gaseous Ru(C2H4)(CO)3⁺, doublet, cation of: tricarbonyl(ethylene)ruthenium by ωB97X-D3(BJ) => shortest Ru–C bond length (central atom to ligand) 1.962 Å, longest center-to-ligand Ru–C distance 2.330 Å, smallest angle between two Ru–C bonds at the same Ru atom 91 degrees, widest C–Ru–C angle 179 degrees, smallest C-Ru-C2H4 angle 89 degrees, largest C-Ru-C2H4 angle 180 degrees
gaseous Ru(allyl)Br⁺, quartet, cation of: (allyl)bromoruthenium by ωB97X-D3(BJ) (remark: a ground state's spin is unsure) => shortest Ru–C bond length (central atom to ligand) 2.142 Å, longest center-to-ligand Ru–C distance 2.193 Å, Ru–Br interatomic distance 2.309 Å, Br-Ru-allyl angle 158 degrees